crystal  system  theory  remark  result
gas-phase ion-pair dissociation e⁻ + InH2I → InHI⁺ + H⁻ + e⁻  -  B2GP-PLYP-D3(BJ)//ωB97X-D3(BJ)  not checked against measurements  thermochemical threshold energy at 0 K 9.27 eV
bare α-Al2O3(0001)  C atom (bonded to O and 2 C; one of 2 alike) of intact adsorbed acetylacetone (enol), coverage 0.73 per nm²  r²SCAN on r²SCAN+rVV10 geometries  at best metastable, as a reacted form is lower  range of the initial-state C 1s shifts over the like atoms (highest less lowest) 0.15 eV